Calculated properties

α-cristobalite SiO2(101) with 4.9 single silanols per nm², band of the twist of CH2 bonded to C and N (one mode per cell) at the reacting site before the step O-Hf(NEtMe)(OH)2* + H2O → O-Hf(OH)3* + HNEtMe (earlier: Hf(NEtMe)4 binds at O-H and loses NEtMe as HNEtMe, then H2O replaces the grafted group's NEtMe with OH, releasing HNEtMe (twice)), 1.6 nm² cell
functional: r2SCAN+rVV10
remark: such values missed their lab check in r2SCAN+rVV10
harmonic vibrational frequency: 1339 cm^-1

clean Mo(110), band of the C-C stretch of CH bonded to two C and Mo (mixed with the bend of CH bonded to two C and Mo; bend of CH bonded to two C and two Mo; the 3rd highest in wavenumber of 3 such; one mode per cell) at the reacting site after the step aniline → NHPh* + H* (aniline dissociates at a bond to H), simulation cell of 1.1 nm²
functional: rev-vdW-DF2
remark: such values missed their lab check in r2SCAN+rVV10; the product may have lower forms
harmonic vibrational frequency: 966 cm^-1

hydroxylated monoclinic HfO2(-111), with 2.3 terminal OH and 2.3 bridging OH per nm², band of the Hf-O stretch of OH bonded to Hf (mixed with the torsion of OH bonded to Hf; 3 modes per cell) at the reacting site before the step O-H* + HfI4 → O-HfI3* + HI, 1.3 nm² cell
functional: DFT-PBEsol
remark: such values missed their lab check in r2SCAN+rVV10; less sure, as it couples to atoms that were held
intensity-weighted average harmonic wavenumber: 517 cm^-1

alpha-GaN, Be_Ga–Si_Ga center, charge 0, Cs symmetry, local vibrational mode: the 7th highest of 9, shared by the defect's Si and Be, in a phonon gap
functional: DFT (r2SCAN)
remark: its lab check passed, but had no case like this
harmonic frequency: 415 cm^-1
ω_harm (defect ²⁸Si → ³⁰Si): 412 cm^-1

β-Si₃N₄(0001) surface terminated with 6.0 NH₂ and 6.0 NH per nm², gain peak (mostly the antisymmetric C-H stretch of CH2 bonded to C and Si) in the infrared difference spectrum (after less before, reacting groups only, field normal to the surface, 20 cm-1 line width) of the step N-H* + Si(nPr)(OMe)3 → N-Si(nPr)(OMe)2* + MeOH, simulation cell of 1.5 nm²
functional: r2SCAN+rVV10
remark: such values missed their lab check in r2SCAN+rVV10; the product may have lower forms
harmonic vibrational frequency: 3013 cm^-1

alpha-Ge, Bi_Ge–Si_Ge center, at the measured lattice, charge +1, C3v symmetry, local vibrational mode: the highest of 2, 2-fold degenerate
functional: hybrid DFT (HSE06)
harmonic wavenumber for a supercell of 64 lattice sites with single-k-point sampling: 407 cm^-1

clean Si(100)-p(2×2) with buckled dimers, band of the antisymmetric C-H stretch of CH3 bonded to N (mixed with the C-H stretch of CH3 bonded to N; the lower in wavenumber of 2 such; 2 modes per cell) at the reacting site after the step HfCp(NMe2)3 → Hf(C5H5)(NMe2)2* + NMe2*, simulation cell of 1.2 nm²
functional: r2SCAN+rVV10
remark: the product may have lower forms
intensity-weighted average harmonic wavenumber: 2991 cm^-1
anharmonic vibrational frequency in the Morse approximation: 2855 cm^-1
harmonic frequency ω of the deuterated analog (D for H): 2214 cm^-1

bare Ir(111), loss peak (mostly the C-H stretch of CH3 bonded to N; the highest in wavenumber of 3 such) in the infrared difference spectrum (after less before, reacting groups only, field normal to the surface, 20 cm-1 line width) of the step NMe2* + H* → HNMe2 (earlier: HNMe2 dissociates at a bond to H), 1.0 nm² cell
functional: r2SCAN+rVV10
remark: such values missed their lab check in r2SCAN+rVV10; the product may have lower forms
harmonic vibrational frequency: 3011 cm^-1

(2×2)-O/Ru(0001), 0.25 ML in hcp hollow sites, band of the Ru-F stretch of F bonded to Ru and W (mixed with the skeletal bend at W bonded to five F and O; 2 modes per cell) at the reacting site after the step WF6 → WF5* + F*, simulation cell of 1.0 nm²
functional: r2SCAN+rVV10
remark: such values missed their lab check in r2SCAN+rVV10; the product may have lower forms
intensity-weighted average harmonic wavenumber: 326 cm^-1

zinc-blende GaAs [F-43m], Mg on Ga's site next to O on As's site, charge 0, Cs symmetry, local vibrational mode: the 3rd highest of 4, shared by the defect's Mg and O
functional: PBEsol at r2SCAN's lattice
harmonic wavenumber for a supercell of 64 lattice sites with single-k-point sampling: 321 cm^-1

amorphous InGaZnO4 with 6.9 OH per nm², band of the antisymmetric N-C stretch of CH3 bonded to N (mixed with the rock of CH3 bonded to N; one mode per cell) at the reacting site before the step O-H* + O-SiMe2(NMe2)* → (O)2SiMe2* + HNMe2 (earlier: SiMe2(NMe2)2 binds at O-H and loses NMe2 as HNMe2), 1.2 nm² cell
functional: rev-vdW-DF2
remark: such values missed their lab check in r2SCAN+rVV10; one small patch, and a learned potential made the glass
harmonic vibrational frequency: 1129 cm^-1

cubic InP [#216], N_P–Si_In center, charge +1, C3v symmetry, local vibrational mode: the highest of 6, mainly a stretch of Si-N
functional: HSE06 at r2SCAN's lattice
harmonic wavenumber for a supercell of 64 lattice sites with single-k-point sampling: 641 cm^-1

hydroxylated tetragonal SrTiO3(001), SrO-ended, with 3.3 OH that bridge two Sr and 3.3 lattice OH per nm², band of the bend of OH bonded to two Sr (mixed with the Ti-O stretch of OH bonded to two Sr and Ti; skeletal bend at OH bonded to two Sr and Ti; 5 modes per cell), simulation cell of 1.2 nm²
functional: r2SCAN+rVV10
remark: such values missed their lab check in r2SCAN+rVV10; the real surface's full reconstruction is left out
intensity-weighted average harmonic wavenumber: 469 cm^-1
harmonic frequency ω of the deuterated analog (D for H): 358 cm^-1